According to DFT-PBEsol, Ba₃Ge₄ (Cmmm) (-0.5% biaxial strain in the (001) plane) has a ΔE vs. the undeformed cell of 0.268 meV/atom and a mean in-plane stress (negative in compression) of -0.295 GPa. According to MACE-MPA-0 (machine-learned potential), Mg₆GeO₈ (Fm3̄m) (+1.6% biaxial strain in the (001) plane, other dimensions held) has a ΔE vs. the undeformed cell of 4.767 meV/atom and a mean in-plane stress (negative in compression) of 4.464 GPa. According to MACE-MPA-0 (machine-learned potential), La₂MnZnAs₂S₂ (P4̄m2) (+0.5% biaxial strain in the (100) plane) has a ΔE vs. the undeformed cell of 0.275 meV/atom and a mean in-plane stress (negative in compression) of 0.383 GPa. According to SevenNet-l3i5 (machine-learned potential), TbCuAs₂ (P4/nmm) (+0.75% biaxial strain in the (001) plane) has a ΔE vs. the undeformed cell of 0.898 meV/atom and a mean in-plane stress (negative in compression) of 1.001 GPa. At the r²SCAN+D3(BJ) level, TiPt₂S₃Se₃ (P3m1) (-0.8% biaxial strain in the (0001) plane) shows a ΔE vs. the undeformed cell of 1.476 meV/atom and a mean in-plane stress (negative in compression) of -1.422 GPa. At the GFN1-xTB (tight binding) level, Ga4AlP5 (R3m) (+0.8% biaxial strain in the (0001) plane) shows a ΔE vs. the undeformed cell of 1.316 meV/atom and a mean in-plane stress (negative in compression) of 1.172 GPa. At the DFT (LDA) level, silver tetracyanoborate (P4̄3m) (+1.6% biaxial strain in the (001) plane, other dimensions held) shows a ΔE vs. the undeformed cell of 2.957 meV/atom and a mean in-plane stress (negative in compression) of 1.582 GPa. At the DFT-PBEsol level, Mn₂Ga₅ (P4/mbm) (-1.5% biaxial strain in the (001) plane) (remark: doubtful) shows a ΔE vs. the undeformed cell of 6.084 meV/atom. At the MACE-MPA-0 (machine-learned potential) level, Si3C2Sn (P3m1) (-0.75% biaxial strain in the (0001) plane) shows a ΔE vs. the undeformed cell of 0.983 meV/atom and a mean in-plane stress (negative in compression) of -1.328 GPa. At the DFT-HSE06 level, Hf₅Cd₄Al (P4/mmm) (+1.5% biaxial strain in the (001) plane) (remark: doubtful) shows a ΔE vs. the undeformed cell of 1.920 meV/atom. At the DFT-PBEsol level, Pb₄SnS₃Se₂ (I4/mmm) (+3.6% biaxial strain in the (110) plane, other dimensions held) shows a ΔE vs. the undeformed cell of 27.93 meV/atom and a mean in-plane stress (negative in compression) of 4.225 GPa. At the MACE-MPA-0 (machine-learned potential) level, PbMg2Se2Te (Immm) (+1.5% uniaxial strain along [001]) shows a ΔE vs. the undeformed cell of 1.239 meV/atom and a stress along the uniaxial loading direction (positive for tension) of 1.006 GPa. At the DFT-r2SCAN level, InGa₄P₄Sb (Imm2) (+2% biaxial strain in the (001) plane) shows a ΔE vs. the undeformed cell of 6.764 meV/atom and a mean in-plane stress (negative in compression) of 2.345 GPa. At the DFT-PBEsol level, Cd₅HgS₃TeSe₂ (Cm) (-0.8% biaxial strain in the (001) plane) shows a ΔE vs. the undeformed cell of 0.859 meV/atom and a mean in-plane stress (negative in compression) of -0.526 GPa. At the SevenNet-l3i5 (machine-learned potential) level, YMnFeGe₂ (I4̄m2) (+1.5% biaxial strain in the (001) plane) shows a ΔE vs. the undeformed cell of 3.385 meV/atom and a mean in-plane stress (negative in compression) of 2.130 GPa. At the DFT-HSE06 level, Al4SiO8 (C2/m) (-3.6% biaxial strain in the (001) plane) (remark: doubtful: two programs disagree under PBEsol) shows a ΔE vs. the undeformed cell of 32.48 meV/atom. According to PET-OMAD-S (machine-learned potential), ordered Hf₁.₅Ti₀.₅N (Amm2) (-1% biaxial strain in the (001) plane) has a ΔE vs. the undeformed cell of 3.275 meV/atom and a mean in-plane stress (negative in compression) of -3.621 GPa. According to DFT-r2SCAN, Cu2GaAlO4 (P-3m1) (+1.6% biaxial strain in the (0001) plane) has a ΔE vs. the undeformed cell of 5.046 meV/atom and a mean in-plane stress (negative in compression) of 5.037 GPa. At the optPBE-vdW level, In₈NAs₇ (R3) (+3% shear strain between [1-100] and [0001]) shows a ΔE vs. the undeformed cell of 1.650 meV/atom and a tangential stress of 0.687 GPa. According to MACE-MPA-0 (machine-learned potential), quaternary Heusler CrFeCoGe (F-43m) (+1.6% biaxial strain in the (001) plane, other dimensions held) has a ΔE vs. the undeformed cell of 6.601 meV/atom and a mean in-plane stress (negative in compression) of 5.367 GPa. At the DFT-PBEsol level, Sb2InSn (P4/mmm) (-3% biaxial strain in the (001) plane) (remark: doubtful) shows a ΔE vs. the undeformed cell of 28.38 meV/atom. At the PET-OMAD-S (machine-learned potential) level, CsCuAs (C2/m) (-1.5% biaxial strain in the (100) plane, other dimensions held) shows a ΔE vs. the undeformed cell of 2.941 meV/atom and a mean in-plane stress (negative in compression) of -1.089 GPa. At the DFT-r2SCAN level, SrAu₂GeO₄ (I222) (-3% uniaxial strain along [010]) shows a ΔE vs. the undeformed cell of 5.371 meV/atom and a stress along the uniaxial loading direction (positive for tension) of -3.399 GPa. At the GFN1-xTB (tight binding) level, rock-salt InN (Fm-3m) (-2.4% biaxial strain in the (001) plane, other dimensions held) shows a ΔE vs. the undeformed cell of 17.65 meV/atom and a mean in-plane stress (negative in compression) of -9.128 GPa.